{"compound": "NiSi (nickel monosilicide)", "system": "film, in (100) orientation,, roughly 8 Å in thickness, outermost Si sites occupied by Al", "method": "LDA", "remark": "doubtful", "DOS near EF (about ±0.2 eV) [states/eV per atom]": 0.550}